Calculated properties

Cl on O's site in amorphous Ga-Zn oxide (Ga:Zn = 1:2), at an O site originally bonded to Ga at 1.85 Å, Zn at 1.97 Å, Zn at 2.02 Å, Zn at 2.12 Å
functional: DD-PBE0
remark: a learned potential made the glass; not checked against measurements; one site in one model; the ion has left its site, so it's more like an interstitial near a neutral vacancy
transition level below conduction band (+1/-1): 0.46 eV

amorphous HfO2 with 6.7 OH per nm², reaction O-[C4H12NSi]* + Hf(NMe2)4 → O-Hf(NMe2)3* + [C4H12NSi]NMe2 (Hf(NMe2)4 = tetrakis(dimethylamido)hafnium) at a full inhibitor layer of bis(dimethylamino)dimethylsilane (bound by SiMe2(NMe2)2 + H* → SiC4H12N* + C2H7N; 1.7 per nm²), less one molecule per cell,, 1.19 nm² cell, gas at 10 Pa
functional: transition-state theory on r2SCAN+rVV10
remark: not checked against measurements; from a constrained structure, not a true saddle; one patch of a glass that a learned potential made; with estimated vibrations
log10 of the prefactor of the reaction from the adsorbed state in s⁻¹ (250 °C): 7.5
log10 of the rate constant of the reaction from the adsorbed state in s⁻¹ (250 °C): -4.5

P21/c monoclinic phase of Hf0.5Zr0.5O2 with Ti dopants occupying 9.38% of cation sites, stress-free, one quasi-random Zr15Hf14Ti3O64 cell
functional: r2SCAN meta-GGA
remark: not checked against measurements
shortest edge of the pseudocubic cell: 5.106 Å
middle edge of the pseudocubic cell: 5.174 Å
longest edge of the pseudocubic cell: 5.303 Å

isolated Zr⁰–Sn⁰ atom pair, lowest electronic state found, head-on collision, by centre-of-mass energy
functional: scalar-relativistic MP2
remark: not checked against measurements; less sure, as one determinant describes the pair poorly
distance of closest approach (at 3 eV): 1.968 Å
distance of closest approach (at 10 eV): 1.765 Å
distance of closest approach (at 3000 eV): 0.4939 Å

amorphous InGaZnO4 with a low mass density of 5.24 g cm⁻³, O atom (bonded to 1 In and 2 Ga; 2.70 Å from the defect) at an O vacancy holding one H (charge -1; as H on metal; the missing O was bonded to 1 In, 1 Ga and 1 Zn; nearest metals Zn at 1.6 Å, Ga at 2.1 Å, In at 2.7 Å, In at 3.6 Å and In at 3.7 Å)
functional: r2SCAN meta-GGA
remark: not checked against measurements; a learned potential made the glass; metals trap two of the electrons, and in HSE06 such forms are almost never as stable as charge +1; includes a lasting rearrangement of the glass; without the cell's charged background, about 0.2 eV higher per unit of positive charge; with the core hole its sign may differ
initial-state O 1s binding-energy shift (relative to its element's mean in the defect-free film): 0.73 eV
initial-state O 1s binding-energy shift (relative to the same atom without the defect): -0.12 eV

w-aluminium nitride, C dopant on a N site, charge -1, no free-carrier scattering, 1e20 defects/cm³
functional: r2SCAN + T-matrix and Boltzmann transport
remark: this method missed its lab check on dopants that give free carriers; the change in the bonds probably reaches beyond the atoms calculated
mean phonon-defect scattering rate from the mass change alone (2 THz): 0.00060 ns⁻¹
mean phonon-defect scattering rate from the mass change alone (3 THz): 0.0030 ns⁻¹
mean phonon-defect scattering rate from the mass change alone (4 THz): 0.0094 ns⁻¹
mean phonon-defect scattering rate from the mass change alone (6 THz): 0.051 ns⁻¹
mean phonon-defect scattering rate from the mass change alone (8 THz): 0.25 ns⁻¹
mean phonon-defect scattering rate from the mass change alone (12 THz): 0.16 ns⁻¹

a shorted capacitor of wurtzite Al0.75Sc0.25N (0001) between Mo(110) electrodes, 8 cation planes thick, ordered alloy with zigzag chains of the rarer cation, bcc Mo strained to fit the film, abrupt single-domain model, at the interface that the polarization points away from
functional: r2SCAN+rVV10
remark: not checked against measurements; the electrode is strained by up to 6.3%
areal density of contacts from the film's Sc to the electrode's Mo: 12.5 per nm²
shortest length of contacts from the film's Sc to the electrode's Mo: 2.86 Å
mean length of contacts from the film's Sc to the electrode's Mo: 3.33 Å

Al5Mo in R-3c, interstitial Cl
functional: RPBE
remark: not checked against measurements
formation energy relative to that of Cl's most stable site (extreme Al-rich limit, where a native defect costs no energy): 2.52 eV
formation energy relative to that of Cl's most stable site (extreme Mo-rich limit, where a native defect costs no energy): 2.01 eV
formation energy relative to that of Cl's most stable site (chemical potentials midway between their two extremes): 1.76 eV

β-trisilicon tetranitride, Bi dopant on a Si site, in its lowest form at each charge
functional: DD-r2SCAN
remark: not checked against measurements
lowest principal value of the elastic dipole (positive if it expands the crystal) (charge +1, Fermi level at the valence band top): 20.4 eV
middle principal value of the elastic dipole (positive if it expands the crystal) (charge +1, Fermi level at the valence band top): 22.8 eV
highest principal value of the elastic dipole (positive if it expands the crystal) (charge +1, Fermi level at the valence band top): 23.0 eV

gas-phase ion-pair formation e⁻ + SiCpH2 → SiCpH⁺ + H⁻ + e⁻
functional: CCSD(T)//ωB97X-D3(BJ)
remark: not checked against measurements
thermochemical threshold energy at 0 K: 9.00 eV

substitutional C on the Te site in freestanding 2H-MoTe2 monolayer
functional: r2SCAN+rVV10
most stable charge with Fermi level in mid gap: 0.00 e

amorphous InGaZnO_x (In/Ga/Zn molar ratio 2/1/2), O atom (bonded to 2 In and 1 Zn; 1.61 Å from the defect) at an O vacancy holding two H (charge +2; as one H on metal and a hydroxyl; the missing O was bonded to 2 In and 2 Zn; nearest metals In at 2.2 Å, In at 2.6 Å, Zn at 2.7 Å, Zn at 3.0 Å and In at 3.8 Å)
functional: LAK on r2SCAN geometries
remark: such values missed their lab check; a learned potential made the glass; the structure isn't a minimum in HSE06
quadrupole coupling C_Q of ¹⁷O: 3.76 MHz

α-phase AlF3(11-20), reaction Al* + 3 F* + Sn(acac)2(g) → Al vacancy + AlF2(acac)(g) + SnF(acac)(g) at a top Al atom (originally bonded to 5 F), 1.39 nm² cell
functional: RPBE//r2SCAN+rVV10
remark: r2SCAN+rVV10 missed its lab check on which materials etch
overall reaction energy per atom removed: 0.78 eV

(101)-oriented α-cristobalite SiO2 with a single-silanol surface concentration of 4.9 × 10¹⁴ cm⁻², C atom (in CHNO; bonded to O and N, and to O of the surface) of reacted HNCO (turned into CH2NO2 (with OH from the slab, on Si)), coverage 0.61 per nm²
functional: r2SCAN on r2SCAN+rVV10 geometries
remark: other products may be lower
Bader charge of C (ground state): 2.13 e
Bader charge of C (with the core hole, counting its charge): 0.76 e
adsorbate's gain of Bader electrons with the core hole (which overstates the charge transfer): 0.80

reaction of the HF2⁻ anion with SiH(GeH3)F–GeH3 (model compound for SiGe) that cleaves the Si–Ge linkage in water, 3 further explicit waters, etchant at 1 mol/L, associative path
functional: ωB97M-V/SMD//B3LYP-D4
remark: this method missed its lab check
electronic energy of the reactant complex relative to the separated reactants: -39.4 kJ/mol
electronic energy of the first intermediate relative to the separated reactants (adduct): -50.6 kJ/mol
electronic energy of the second intermediate relative to the separated reactants (with the bond broken and a new group on the center): -15.8 kJ/mol
electronic energy of the third transition state relative to the separated reactants (Si-F forms and H transfer): -12.8 kJ/mol
electronic energy of the third intermediate relative to the separated reactants (with the bond broken and a new group on the center): -34.0 kJ/mol
electronic energy of the fourth transition state relative to the separated reactants (2 H transfers): -30.3 kJ/mol

diamond cubic elemental silicon in Fd-3m, No. 227, C interstitial paired with an Au substitutional, charge -2, spin 1/2, about Cs symmetry, nucleus: Si with 4 Si at 2.34 to 2.36 Å, 3.23 Å from the atom with the most spin, mean of 2 alike
functional: HSE06 hybrid DFT
remark: the isotropic part lacks core polarization
isotropic ²⁹Si hyperfine coupling a: -30.4 MHz
axial ²⁹Si hyperfine coupling b (A∥ = a + 2b): -3.40 MHz

rutile TiO2 with 2 Bi for Ti and 1 O vacancy in 16 formula units, lowest arrangement found, stress-free, space group Cm
functional: r2SCAN+rVV10
remark: not checked against measurements; the rutile cell can't hold a distortion that may lower it
mean bond length of Bi: 2.202 Å
shortest bond of Bi: 2.119 Å
effective coordination number of Bi: 4.9
largest displacement of Bi from its ideal site: 0.22 Å
mean bond length of Ti: 1.950 Å
shortest bond of Ti: 1.744 Å

O-site F in amorphous Ga-Zn mixed oxide ([Ga]:[Zn] = 2:1), charge +1, as a fluoride ion, with F bonded to Ga at 1.90 Å, Ga at 2.10 Å
functional: r2SCAN meta-GGA
remark: a learned potential made the glass
highest harmonic wavenumber of the defect's atoms, with the host held: 463 cm-1
Bader charge of that F: -0.80 e

NiAl in Pm-3m, under a constant hydrostatic pressure of 8 GPa, in tension along [100], other stresses relaxed, stress and strain counted from the hydrostatic state
functional: RPBE
remark: past the first instability in r2SCAN
true tensile stress (at 40% tensile strain): 32.6 GPa
true tensile stress (at 42.5% tensile strain): 35.3 GPa
true tensile stress (at 45% tensile strain): 37.7 GPa
true tensile stress (at 47.5% tensile strain): 39.8 GPa
true tensile stress (at 50% tensile strain): 41.5 GPa
true tensile stress (at 52.5% tensile strain): 42.9 GPa

HfCl4 on the fluorinated β-Ga2O3(010) surface carrying 2.9 terminal and 8.7 bridging F atoms per nm², coverage 0.73 per nm², reacted: split into HfCl3 (on F and Ga) and Cl (on Ga), 1 Hf-Cl bond opened
functional: RPBE-D3//r2SCAN+rVV10
remark: not checked against measurements; the surface is metastable, as it has a lower form; other products may be lower
reactive adsorption energy from the gas (negative if exothermic): -1.50 eV

aqueous complex formation ([Co(H2O)6]^2+ + C2H3O2^- = [Co(C2H3O2)(H2O)5]^+ + H2O), ligand, in any protonation state: acetate
functional: r2SCAN-D4/SMD//B3LYP-D4 with no outer waters
remark: the same calculation in ωB97M-V/SMD missed its lab check; the method's mean absolute error on like measurements is 8.8 log units
log10 of the binding constant at 25 °C: 8.4

tetragonal (P42/nmc) Hf0.5Zr0.5O2 doped with Sn on 6.25% of the cation sites, plus uncompensated vacancies on 3.12% of the O sites, stress-free, one quasi-random Hf15Zr15Sn2O62 cell
functional: r2SCAN meta-GGA
remark: the same calculation in r2SCAN+rVV10 missed its lab check
energy relative to the polar Pca21 phase: 31.0 meV per formula unit

free-standing ZrO2 slab (parent phase: monoclinic P21/c, orientation: (-101), cation layers: 8), at +3% biaxial strain, bare
functional: one-shot HSE06 on r2SCAN+rVV10 orbitals and geometries
remark: this method missed its lab check; the k-mesh can miss a band edge
ionisation energy (from the bulk band edge, mean of both faces): 7.27 eV

electron-induced heterolytic dissociation Ru(CO)(N2) → Ru(CO)⁻ + N2⁺ in the gas phase
functional: B2GP-PLYP-D3(BJ)//ωB97X-D3(BJ)
remark: not checked against measurements; spin-contaminated
thermochemical threshold energy at 0 K: 15.41 eV